{"formula": "Zn and Si co-doped wurtzite GaN (8.33% and 8.33% of cation sites, respectively)", "case": "(0001) film, biaxial strain ε = 0%, one quasi-random cation arrangement in a Ga40Zn4Si4N48 cell", "xc": "DFT (r2SCAN)", "remark": "not checked against measurements", "kt² [%]": 1.2}
{"formula": "gas-phase reaction Zn(CH2Ph)Cl → ZnCl + CH2Ph", "xc": "a collision-limit estimate on r²SCAN-D4//PBE0-D3(BJ)", "remark": "not checked against measurements", "log10 of the upper-bound first-order rate constant (s⁻¹) in the high-pressure limit at 200 °C": -7.5, "log10 of the upper-bound first-order rate constant (s⁻¹) in the high-pressure limit at 300 °C": -2.9, "log10 of the upper-bound first-order rate constant (s⁻¹) in the high-pressure limit at 400 °C": 0.3}
{"formula": "OH⁻-induced Si–C bond scission in Si(CH3)2(OH)–CH3 (low-k OSG cluster model) in aqueous solution", "case": "3 more waters included explicitly, 1 mol dm⁻³ etchant, proceeds directly with no adduct", "xc": "r²SCAN-D4/SMD//B3LYP-D4", "remark": "this method missed its lab check; B3LYP-D4 and ωB97M-V disagree, so the saddle may be misplaced", "Δ‡G at 25 °C (greatest increase from the reactants or any preceding local minimum) [kJ/mol]": 147.8, "log10 k (Eyring, per bond, k in s⁻¹, 25 °C, 1 M etchant)": -13.1}
{"formula": "AsH3 on a (2×1)-O overlayer at threefold hollows on W(110), θ_O = 1/2 ML", "case": "molecular adsorption, coverage 0.88 nm⁻²", "xc": "RPBE", "remark": "not checked against measurements; at best metastable, as a reacted form is lower in r2SCAN+rVV10", "adsorption energy E_ads (negative = exothermic) [eV]": -0.22}
{"formula": "gas-phase reaction AlMe2(nBu) → AlHMe2 + C4H8", "case": "C4H8: 1-butene", "xc": "transition-state theory on r²SCAN-D4//PBE0-D3(BJ)", "remark": "not checked against measurements; the saddle lies below the separated products", "log10 k_uni (s⁻¹) in the high-pressure limit at 200 °C": 1.5, "log10 k_uni (s⁻¹) in the high-pressure limit at 300 °C": 3.6, "log10 k_uni (s⁻¹) in the high-pressure limit at 400 °C": 5.1}
{"formula": "gas-phase reaction Co(iPr-amd)3 + H2O → Co(OH)(iPr-amd)2 + HiPr-amd", "case": "iPr-amd: N,N'-diisopropylacetamidinato", "xc": "PBE0-D3(BJ)", "remark": "not checked against measurements; a ground state's spin is unsure", "enthalpy change of the reaction at 298 K [kJ/mol]": 33.6, "molar reaction entropy Δ_rS_m at 298 K and 1 bar [J/(mol K)]": 116}
{"formula": "H interstitial defect in the vicinity of the monoclinic HfO2(001)/a-SiO2 interface", "case": "0.6 Å into the monoclinic HfO2 from interface 2, bonded to 1 O at charge +2, bonded to 1 Hf + 1 Si at charge -1", "xc": "TASK", "remark": "one site in one model; shallow levels aren't counted; its depth differs with its charge", "thermodynamically stable charge state at E_F = E_VBM of monoclinic HfO2 [e]": 1, "equilibrium charge state q for E_F at the monoclinic HfO2 CBM [e]": -1}
{"formula": "the reaction CHCCHCHCC* → CHCCH* + CHCC* on Si-terminated PtSi(011) (axes b < a < c)", "xc": "rev-vdW-DF2", "remark": "not checked against measurements", "Δ_rE for separately adsorbed species [eV]": 0.88}